Computed values

| Crystal | Symmetry | Case | Theory | Result |
|---|---|---|---|---|
| SrMg3Cd2 | P6/mmm | - | DFT-PBEsol | lowest optical phonon frequency at Γ (imaginary shown as negative) 72.90 cm^-1; basal-plane ρe-ph at room temperature 16.93 μΩ-cm; phonon-limited resistivity along the c axis at room temperature 13.61 μΩ-cm; λep 0.351; electron mean free path λ (300 K) 9.826 nm |
| TaNiCo | P6₃/mmc | - | DFT (r2SCAN) | elastic constant C33 434.8 GPa; elastic constant C44 36.41 GPa; VRH Poisson's ratio 0.392; speed of sound (longitudinal, polycrystalline) 4.948 km/s; transverse acoustic velocity vT in polycrystalline form 2.086 km/s; Debye temperature from elastic constants 301.1 K |
| TiSi₅C₆ | R3 | - | PET-OMAD-S (machine-learned potential) | lowest optical phonon frequency at Γ (imaginary shown as negative) 199.1 cm^-1 |
| PbBrI | R3̄m | under biaxial strain of +1% in the (0001) plane | DFT (LDA) | strain energy per atom 0.668 meV per atom; average in-plane normal stress (+ tensile, − compressive) 0.297 GPa |
| PbB₂ZrS₅O | P1 | - | DFT-PBEsol | formation energy from the elements -1.01 eV per atom |
| In2AlP2As | P3m1 | +0.5% biaxial strain in the (0001) plane | hybrid DFT (HSE06) | calculated direct band gap 1.786 eV |
| Ta₂CuAgAl₂ | C2/m | - | hybrid DFT (HSE06) | volume per atom 15.4 Å^3/atom |
| antifluorite Mg₂Ge | - | - | DFT (r2SCAN) | volume per atom 21.4 Å^3/atom |